Ti6RhNi5 in C2/m, no. 12, (100) face, 6.4 Å thin film by BEEF-vdW -> workfunction 4.11 eV
MgPd2Zn in I4/mmm, no. 139, neutral antisite Mg on the Zn sublattice (Mg_Zn), 32-site supercell, all Δμ = 0 relative to the elemental phases by HSE06 hybrid DFT (remark: doubtful: it includes the strain energy of another functional's geometry) -> E_f -0.15 eV
α-Li2O, (311) face, 18.0 Å thin film by HISS -> calculated VBM–CBM gap 4.59 eV [measured: bulk Li2O (Fm-3m): band gap = 8.0 eV (single crystal)]
MnCo3Al2 in P4/mmm, no. 123, Ge incorporated on the Al sublattice (Ge_Al), 1-in-8 replacement by DFT (PBEsol) -> substitution energy E_sub 0.55 eV
MoOCl3 in C2, no. 5, neutral O vacancy defect (Vac_O), 30-site supercell, all Δμ = 0 relative to the elemental phases by HSE06 hybrid DFT (remark: doubtful: it includes the strain energy of another functional's geometry) -> E_f 3.08 eV
Sr2IrNiO6 in I4/m, Lu substituting for Sr, 1 in 8 by r2SCAN+rVV10 -> net spin magnetic moment per cell 19 μB, maximum spin magnetic moment on a single atom 1.747 μB
SiO2 in Ibam, no. 72, Ir incorporated on the Si sublattice (Ir_Si) (site 1 of 2), doped with 16.7% iridium by LAK -> net spin magnetic moment per cell 1 μB, maximum spin magnetic moment on a single atom 0.652 μB
Cd4ZnS4Se in R3m, no. 160, (11-20) face, 6.1 Å thin film by r2SCAN meta-GGA -> ionization potential (IP) 6.07 eV
cubic Y2O3, Ce incorporated on the Y sublattice (Ce_Y) (site 1 of 2), 1-in-16 replacement by DSH -> calculated E_gap (HOMO-LUMO) 5.181 eV, net spin magnetic moment per cell 1 μB, maximum spin magnetic moment on a single atom 0.937 μB
Sc2Pt4AlGe in Amm2, no. 38, Ir incorporated on the Pt sublattice (Ir_Pt) (next to 1 Al, 2 Ge, 4 Pt and 4 Sc), 1-in-12 replacement by vdW-DF-C09 -> DOS within ~0.4 eV of EF 0.354 states/eV per atom
CdHg2SeTe2 in Cmc21, no. 36 by Stillinger-Weber (force field) -> min. optical phonon freq. at Γ (imag. as negative) 44.59 cm-1
Y8IrZn2 in P-1, no. 2, neutral antisite Y on the Zn sublattice (Y_Zn), 33-site supercell, all Δμ = 0 relative to the elemental phases by PET-OMat-S (machine-learned potential) -> E_f 1.56 eV
CoSn4 in I41/acd, no. 142, (110) face, 6.5 Å thin film by HSE06 hybrid DFT -> workfunction 4.36 eV
Pd2AuSn in P4/mmm, no. 123, neutral antisite Au on the Pd sublattice (Au_Pd), simulation box of 32 atoms by DFT (PBEsol) -> DOS within ~0.4 eV of EF 0.505 states/eV per atom
AuAg in P-3m1, no. 164, neutral He interstitial (He_i), simulation box of 36 atoms by DFT (PBEsol) (remark: doubtful) -> DOS within ~0.4 eV of EF 0.324 states/eV per atom
MgAu8Al2 in P-1, no. 2 by r2SCAN+SOC -> DOS within ~0.4 eV of EF 0.236 states/eV per atom
Sr2Ca in I4/mmm, no. 139, (110) face, 5.8 Å thin film by HSE06 hybrid DFT -> calculated VBM–CBM gap 0.00 eV
Hf4C2SO in C2/m, no. 12 by r2SCAN meta-GGA -> calculated VBM–CBM gap 0.00 eV
Al3PAs2 in C2, (100) surface, 11.9 Å film by optPBE-vdW -> ionization potential (IP) 5.61 eV
Pd6AuAg in P4/mmm, no. 123, Ni incorporated on the Pd sublattice (Ni_Pd) (next to 4 Ag and 8 Pd), 1-in-24 replacement by r2SCAN meta-GGA -> substitution energy E_sub 0.30 eV
MoCo2Ni in I-4m2, no. 119 by SCAN+rVV10 -> DOS within ~0.2 eV of EF 0.675 states/eV per atom, avg. Fermi velocity vF 2.937 10⁵ m/s, spin polarization ratio near the Fermi energy 19.71 %, maximum spin magnetic moment on a single atom 1.556 μB
W5RuPt4 in P4/mmm, no. 123, (101) face, 10.8 Å thin film by r2SCAN+SOC -> workfunction 4.94 eV
A15 Mo3Si, Cr incorporated on the Si sublattice (Cr_Si), 1-in-8 replacement by HSE06 hybrid DFT -> substitution energy E_sub 2.44 eV
stannite Cu2HgGeS4 in I-42m, no. 121, Se incorporated on the Cu sublattice (Se_Cu), 1-in-8 replacement by DFT (PBEsol) (remark: doubtful: a label or description may not fit the structure that was computed) -> average nearest-neighbor distance at the 4-coordinate dopant site 2.626 Å
ZnTe in P6422, no. 181, Cr incorporated on the Zn sublattice (Cr_Zn), 1-in-12 replacement by r2SCAN+rVV10 -> substitution energy E_sub 0.68 eV
hexagonal-diamond Ge, substitutional Co impurity (Co_Ge), 1-in-48 replacement by r2SCAN meta-GGA (remark: doubtful) -> substitution energy E_sub 1.67 eV
Al3BAs2P2 in Cm by r2SCAN meta-GGA -> hole effective mass mh* harmonically averaged over directions 0.291 m_0, G_VRH 58.56 GPa, Hill-averaged Young's modulus 145.1 GPa, E_mix (ref. Al3BAs4 and Al3BP4, both Cm) -6.700 meV per atom, Poisson's ratio (Voigt–Reuss–Hill average) 0.239, Vickers hardness HV from an empirical formula 8.843 GPa
Y5TiN6 in C2/m, no. 12 by HSE06 hybrid DFT -> DOS within ~0.4 eV of EF 0.134 states/eV per atom
Hg3PbTe4 in Pm-3m, no. 221 by DFT (PBEsol) -> Debye temperature from elastic wave velocities 146.5 K
ZrNi2Si2 in I4/mmm, Re substituting for Ni, 1 in 10 by BEEF-vdW (remark: doubtful: it includes the strain energy of another functional's geometry) -> substitution energy E_sub 1.30 eV
Ba2Y2O5 in C2/m, (010) surface, 8.5 Å film by DFT (PBEsol) -> electron affinity (EA) 1.01 eV
pinchite (Hg5O4Cl2), neutral Hg vacancy defect (Vac_Hg) (site 1 of 3), simulation box of 44 atoms by r2SCAN meta-GGA -> mean outward relaxation of the nearest neighbours around the defect 0.158 Å, largest displacement magnitude among host-lattice atoms 0.219 Å